Computed values

orthorhombic MgHg2S3 [Imm2, no. 44], temperature: 600, bands: hse06, carriers: electrons, doping: 19 by AMSET without the carriers' screening of phonons (r2SCAN's bands fitted to HSE06's, with spin-orbit coupling) -> Seebeck coefficient calculated with AMSET at 600 K and an electron concentration of 10¹⁹ cm⁻³ -173 uV/K, AMSET power factor at 600 K and optimal electron doping 2.7 μW/(cm K²), maximum n-type power factor along the best axis at 600 K (AMSET) 2.9 μW/(cm K²), AMSET n-type PF_best/PF_worst at 600 K and the optimal doping for the best axis 1.1, peak dimensionless figure of merit for electron carriers at 600 K with an assumed phonon thermal conductivity κph 0.14
Cu2ZnSiTe2S2 [C2] by AMSET without the carriers' screening of phonons (r2SCAN's bands fitted to HSE06's, with spin-orbit coupling) -> Seebeck coefficient calculated with AMSET at 600 K and an electron concentration of 10¹⁹ cm⁻³ -253 uV/K, inverse electron lifetime due to polar phonons in the impurity-free crystal at 600 K 41.1 per ps
tetragonal ordered ZnTe0.8S0.2 [I-4, no. 82], temperature: 600, bands: hse06, carriers: electrons, doping: 19 by AMSET without the carriers' screening of phonons (r2SCAN's bands fitted to HSE06's, with spin-orbit coupling) -> Seebeck coefficient calculated with AMSET at 600 K and an electron concentration of 10¹⁹ cm⁻³ -152 uV/K
cubic Cu4HfSe4 [P-43m, no. 215], temperature: 600, bands: hse06, carriers: electrons, doping: 19 by AMSET without the carriers' screening of phonons (r2SCAN's bands fitted to HSE06's, with spin-orbit coupling) -> Seebeck coefficient calculated with AMSET at 600 K and an electron concentration of 10¹⁹ cm⁻³ -486 uV/K, AMSET power factor at 600 K and optimal electron doping 34.9 μW/(cm K²), maximum n-type power factor along the best axis at 600 K (AMSET) 34.9 μW/(cm K²), AMSET n-type PF_best/PF_worst at 600 K and the optimal doping for the best axis 1.0, peak dimensionless figure of merit for electron carriers at 600 K with an assumed phonon thermal conductivity κph 1.00
orthorhombic RbCuHfSe3 [Cmcm, no. 63], temperature: 600, bands: hse06, carriers: electrons, doping: 19 by AMSET without the carriers' screening of phonons (r2SCAN's bands fitted to HSE06's, with spin-orbit coupling) -> Seebeck coefficient calculated with AMSET at 600 K and an electron concentration of 10¹⁹ cm⁻³ -457 uV/K, AMSET power factor at 600 K and optimal electron doping 8.1 μW/(cm K²), maximum n-type power factor along the best axis at 600 K (AMSET) 24.1 μW/(cm K²), AMSET n-type PF_best/PF_worst at 600 K and the optimal doping for the best axis 657.7, peak dimensionless figure of merit for electron carriers at 600 K with an assumed phonon thermal conductivity κph 0.35
monoclinic ordered Sc2Se0.5S2.5 [Cm, no. 8], temperature: 600, bands: hse06, carriers: electrons, doping: 19 by AMSET without the carriers' screening of phonons (r2SCAN's bands fitted to HSE06's, with spin-orbit coupling) -> Seebeck coefficient calculated with AMSET at 600 K and an electron concentration of 10¹⁹ cm⁻³ -372 uV/K, AMSET power factor at 600 K and optimal electron doping 10.7 μW/(cm K²), maximum n-type power factor along the best axis at 600 K (AMSET) 12.9 μW/(cm K²), AMSET n-type PF_best/PF_worst at 600 K and the optimal doping for the best axis 1.4, peak dimensionless figure of merit for electron carriers at 600 K with an assumed phonon thermal conductivity κph 0.44
chalcopyrite-type ZnSnP2 by AMSET without the carriers' screening of phonons (r2SCAN's bands fitted to HSE06's, with spin-orbit coupling) -> Seebeck coefficient calculated with AMSET at 600 K and an electron concentration of 10¹⁹ cm⁻³ -422 uV/K, inverse electron lifetime due to polar phonons in the impurity-free crystal at 600 K 31.2 per ps, ratio of POP to total scattering rate for electrons in the pristine crystal at T = 600 K 86 %, electron conductivity σn at 600 K (10¹⁹ electrons/cm³, AMSET) 135 S/cm
monoclinic PbCuAsO4 [P2/c, no. 13], temperature: 600, bands: hse06, carriers: electrons, doping: 19 by AMSET without the carriers' screening of phonons (r2SCAN's bands fitted to HSE06's, with spin-orbit coupling) -> Seebeck coefficient calculated with AMSET at 600 K and an electron concentration of 10¹⁹ cm⁻³ -369 uV/K, AMSET power factor at 600 K and optimal electron doping 2.5 μW/(cm K²), maximum n-type power factor along the best axis at 600 K (AMSET) 3.1 μW/(cm K²), AMSET n-type PF_best/PF_worst at 600 K and the optimal doping for the best axis 1.5, peak dimensionless figure of merit for electron carriers at 600 K with an assumed phonon thermal conductivity κph 0.12
monoclinic Na2ZnSiO4 [Pc, no. 7], temperature: 600, bands: hse06, carriers: electrons, doping: 19 by AMSET without the carriers' screening of phonons (r2SCAN's bands fitted to HSE06's, with spin-orbit coupling) -> Seebeck coefficient calculated with AMSET at 600 K and an electron concentration of 10¹⁹ cm⁻³ -259 uV/K, AMSET power factor at 600 K and optimal electron doping 1.5 μW/(cm K²), maximum n-type power factor along the best axis at 600 K (AMSET) 1.5 μW/(cm K²), AMSET n-type PF_best/PF_worst at 600 K and the optimal doping for the best axis 1.0, peak dimensionless figure of merit for electron carriers at 600 K with an assumed phonon thermal conductivity κph 0.08
MgCdSeS [Pna21], temperature: 600, bands: hse06, carriers: electrons, doping: 19 by AMSET without the carriers' screening of phonons (r2SCAN's bands fitted to HSE06's, with spin-orbit coupling) -> Seebeck coefficient calculated with AMSET at 600 K and an electron concentration of 10¹⁹ cm⁻³ -197 uV/K, AMSET power factor at 600 K and optimal electron doping 2.9 μW/(cm K²), maximum n-type power factor along the best axis at 600 K (AMSET) 3.0 μW/(cm K²), AMSET n-type PF_best/PF_worst at 600 K and the optimal doping for the best axis 1.1, peak dimensionless figure of merit for electron carriers at 600 K with an assumed phonon thermal conductivity κph 0.15
AgMg2GaSe4 [Pmn21], temperature: 600, bands: hse06, carriers: electrons, doping: 19 by AMSET without the carriers' screening of phonons (r2SCAN's bands fitted to HSE06's, with spin-orbit coupling) -> Seebeck coefficient calculated with AMSET at 600 K and an electron concentration of 10¹⁹ cm⁻³ -182 uV/K, AMSET power factor at 600 K and optimal electron doping 3.7 μW/(cm K²), maximum n-type power factor along the best axis at 600 K (AMSET) 3.9 μW/(cm K²), AMSET n-type PF_best/PF_worst at 600 K and the optimal doping for the best axis 1.1, peak dimensionless figure of merit for electron carriers at 600 K with an assumed phonon thermal conductivity κph 0.19
chalcopyrite CuGaTe2 by AMSET without the carriers' screening of phonons (r2SCAN's bands fitted to HSE06's, with spin-orbit coupling) -> Seebeck coefficient calculated with AMSET at 600 K and an electron concentration of 10¹⁹ cm⁻³ -239 uV/K, inverse electron lifetime due to polar phonons in the impurity-free crystal at 600 K 21.1 per ps
rhombohedral ScInTe3 [R3m, no. 160], temperature: 600, bands: hse06, carriers: electrons, doping: 19 by AMSET without the carriers' screening of phonons (r2SCAN's bands fitted to HSE06's, with spin-orbit coupling) -> Seebeck coefficient calculated with AMSET at 600 K and an electron concentration of 10¹⁹ cm⁻³ -397 uV/K, AMSET power factor at 600 K and optimal electron doping 17.5 μW/(cm K²), maximum n-type power factor along the best axis at 600 K (AMSET) 18.5 μW/(cm K²), AMSET n-type PF_best/PF_worst at 600 K and the optimal doping for the best axis 1.2, peak dimensionless figure of merit for electron carriers at 600 K with an assumed phonon thermal conductivity κph 0.72
monoclinic Ga2Te2Se [Cc, no. 9], temperature: 600, bands: hse06, carriers: electrons, doping: 19 by AMSET without the carriers' screening of phonons (r2SCAN's bands fitted to HSE06's, with spin-orbit coupling) -> Seebeck coefficient calculated with AMSET at 600 K and an electron concentration of 10¹⁹ cm⁻³ -348 uV/K, AMSET power factor at 600 K and optimal electron doping 24.0 μW/(cm K²), maximum n-type power factor along the best axis at 600 K (AMSET) 38.2 μW/(cm K²), AMSET n-type PF_best/PF_worst at 600 K and the optimal doping for the best axis 4.1, peak dimensionless figure of merit for electron carriers at 600 K with an assumed phonon thermal conductivity κph 0.58
monoclinic Cu2Ga2Te3Se [C2, no. 5] by AMSET without the carriers' screening of phonons (r2SCAN's bands fitted to HSE06's, with spin-orbit coupling) -> Seebeck coefficient calculated with AMSET at 600 K and an electron concentration of 10¹⁹ cm⁻³ -208 uV/K, inverse electron lifetime due to polar phonons in the impurity-free crystal at 600 K 20.4 per ps, ratio of POP to total scattering rate for electrons in the pristine crystal at T = 600 K 86 %, electron conductivity σn at 600 K (10¹⁹ electrons/cm³, AMSET) 358 S/cm
orthorhombic Na3CuTe2 [Pnma, no. 62], temperature: 600, bands: hse06, carriers: electrons, doping: 19 by AMSET without the carriers' screening of phonons (r2SCAN's bands fitted to HSE06's, with spin-orbit coupling) -> Seebeck coefficient calculated with AMSET at 600 K and an electron concentration of 10¹⁹ cm⁻³ -200 uV/K, AMSET power factor at 600 K and optimal electron doping 2.6 μW/(cm K²), maximum n-type power factor along the best axis at 600 K (AMSET) 3.2 μW/(cm K²), AMSET n-type PF_best/PF_worst at 600 K and the optimal doping for the best axis 1.5, peak dimensionless figure of merit for electron carriers at 600 K with an assumed phonon thermal conductivity κph 0.14
orthorhombic Rb2CuTaTe4 [Fddd, no. 70], temperature: 600, bands: hse06, carriers: electrons, doping: 19 by AMSET without the carriers' screening of phonons (r2SCAN's bands fitted to HSE06's, with spin-orbit coupling) -> Seebeck coefficient calculated with AMSET at 600 K and an electron concentration of 10¹⁹ cm⁻³ -503 uV/K, AMSET power factor at 600 K and optimal electron doping 2.7 μW/(cm K²), maximum n-type power factor along the best axis at 600 K (AMSET) 6.5 μW/(cm K²), AMSET n-type PF_best/PF_worst at 600 K and the optimal doping for the best axis 10.7, peak dimensionless figure of merit for electron carriers at 600 K with an assumed phonon thermal conductivity κph 0.16
tetragonal NaLaSe4 [P4/nbm, no. 125] by AMSET without the carriers' screening of phonons (r2SCAN's bands fitted to HSE06's, with spin-orbit coupling) -> Seebeck coefficient calculated with AMSET at 600 K and an electron concentration of 10¹⁹ cm⁻³ -526 uV/K, inverse electron lifetime due to polar phonons in the impurity-free crystal at 600 K 225.5 per ps
AgAlTe2 [I-42d] by AMSET without the carriers' screening of phonons (r2SCAN's bands fitted to HSE06's, with spin-orbit coupling) -> Seebeck coefficient calculated with AMSET at 600 K and an electron concentration of 10¹⁹ cm⁻³ -157 uV/K, inverse electron lifetime due to polar phonons in the impurity-free crystal at 600 K 41.4 per ps, ratio of POP to total scattering rate for electrons in the pristine crystal at T = 600 K 91 %, electron conductivity σn at 600 K (10¹⁹ electrons/cm³, AMSET) 234 S/cm
Cu2ZnSiTe3S [Cm] by AMSET without the carriers' screening of phonons (r2SCAN's bands fitted to HSE06's, with spin-orbit coupling) -> Seebeck coefficient calculated with AMSET at 600 K and an electron concentration of 10¹⁹ cm⁻³ -253 uV/K, inverse electron lifetime due to polar phonons in the impurity-free crystal at 600 K 38.4 per ps
CuAu-I ordered In0.5Ga0.5As by AMSET without the carriers' screening of phonons (r2SCAN's bands fitted to HSE06's, with spin-orbit coupling) -> Seebeck coefficient calculated with AMSET at 600 K and an electron concentration of 10¹⁹ cm⁻³ -78 uV/K, inverse electron lifetime due to polar phonons in the impurity-free crystal at 600 K 11.5 per ps, ratio of POP to total scattering rate for electrons in the pristine crystal at T = 600 K 93 %
orthorhombic KGaSb4 [Pnma, no. 62], temperature: 600, carriers: electrons, doping: 19 by AMSET, without screening, in r2SCAN with spin-orbit coupling -> Seebeck coefficient calculated with AMSET at 600 K and an electron concentration of 10¹⁹ cm⁻³ -257 uV/K
KAlSb4 [Pnma] by AMSET without the carriers' screening of phonons (r2SCAN's bands fitted to HSE06's, with spin-orbit coupling) -> Seebeck coefficient calculated with AMSET at 600 K and an electron concentration of 10¹⁹ cm⁻³ -240 uV/K, inverse electron lifetime due to polar phonons in the impurity-free crystal at 600 K 37.3 per ps, ratio of POP to total scattering rate for electrons in the pristine crystal at T = 600 K 85 %, electron conductivity σn at 600 K (10¹⁹ electrons/cm³, AMSET) 234 S/cm
stannite Cu2CdSiTe4 [I-42m, no. 121] by AMSET without the carriers' screening of phonons (r2SCAN's bands fitted to HSE06's, with spin-orbit coupling) -> Seebeck coefficient calculated with AMSET at 600 K and an electron concentration of 10¹⁹ cm⁻³ -282 uV/K, inverse electron lifetime due to polar phonons in the impurity-free crystal at 600 K 32.3 per ps